Calculated properties

Crystal	Symmetry	System	Method	Share of the ballistic conductance carried by surface states (over 75% of their weight within 5 Å of the surface) [%]
Pt2Si	I4/mmm	free-standing 2.96 nm thick (101) film, 27 atomic layers, both faces Pt-terminated and cut 0.82 Å above the next Si layer, 300 K, current along [010], by projection on atomic spheres	DFT-r2SCAN	0.0